| Crystal | Symmetry | expt. | Method | Result |
|---|---|---|---|---|
| orthorhombic indium tungstate | - | - | hybrid DFT (HSE06) | calculated least direct gap 6.18 eV; calculated band gap with spin-orbit coupling 6.12 eV |
| rhombohedral CaHfB₂O₆ | No. 148 | - | hybrid DFT (HSE06) | calculated least direct gap 6.97 eV; calculated band gap with spin-orbit coupling 6.96 eV; density 4.93 g/cm³; energy above competing phases -2 meV/atom |
| Mg4Te3Se | P-43m | - | hybrid DFT (HSE06) | calculated least direct gap 3.00 eV |
| Ca(BrO3)2·H2O | P21/c | Ca(BrO3)2(H2O) (phase not stated): density = 3.33 g/cm³ | r2SCAN0 | calculated least direct gap 7.36 eV; density 3.41 g/cm³; energy above competing phases 145 meV/atom |
| trigonal ordered Sn₀.₇₅Ge₀.₂₅O₂ | No. 154 | - | hybrid DFT (HSE06) | calculated least direct gap 3.76 eV |
| monoclinic HgCu₂GeSeS₃ | No. 8 | - | r2SCANh | calculated least direct gap 0.85 eV; calculated band gap with spin-orbit coupling 0.85 eV; density 5.79 g/cm³; energy above competing phases 13 meV/atom |
| orthorhombic indium molybdate | - | - | hybrid DFT (HSE06) | calculated least direct gap 5.66 eV; density 3.68 g/cm³; energy above competing phases -87 meV/atom |
| high-temperature clinoenstatite (magnesium metasilicate) | - | MgSiO3 (enstatite, Pbca): band gap = 8.8 eV (300 K, normal-incidence specular reflectance) | hybrid DFT (HSE06) | calculated least direct gap 6.73 eV |